Compound; System; Functional; Remark; Forward activation barrier from the adsorbed reactant [eV]
reaction Ru(C6H6)(tmm)* → Ru(CH2C(CH)CH2)(C6H6)* + H* on Ru(0001) precovered with 12.6 O per nm²; 1.59 nm² cell, tmm: trimethylenemethane; r2SCAN+rVV10//rev-vdW-DF2; "the same calculation in rev-vdW-DF2 missed its lab check on clean surfaces' barriers; includes a transfer of charge that depends on the cell, and is probably overstated; the barrier may be too low, as DFT didn't follow the whole path"; 0.83